{"compound": "clean Ru(0001) compared with amorphous HfO2 with an OH density of 6.7 nm⁻²", "system": "initial uptake of HfCl4 after the inhibitor butylamine (100 Pa; a layer with a one-molecule gap in each cell wherever it stays), precursor gas at 10 Pa", "method": "transition-state theory on r²SCAN+rVV10 (no better than guessing on published processes)", "remark": "this method missed its lab check on sticking probabilities; first steps on ideal surfaces, not a film's selectivity; one patch of a glass that a learned potential made; this approach missed its lab check on selectivity; uptake on Ru(0001) may be too high", "log10 of the uptake rate on Ru(0001) over that on HfO2 (150 °C)": 0.0}